Calculated properties

AlSc2LaN4 (space group R3m, no. 160) | PET-OMAD-S (machine-learned potential) | elastic tensor component C44 76.87 GPa | Poisson's ratio (Voigt–Reuss–Hill average) 0.329 | isotropic aggregate VP 6.969 km s⁻¹ | transverse elastic wave velocity in the polycrystal 3.518 km s⁻¹ | θD^el 514.8 K
SnMgSe2 (space group R-3m, no. 166) | r2SCAN | mean atomic volume 24 Å³/atom
MoW (space group Cmmm, no. 65) | LAK | mean atomic volume 16 Å³/atom
Hg5MgS2Te4 (space group P3m1, no. 156) | r2SCAN | mean atomic volume 32 Å³/atom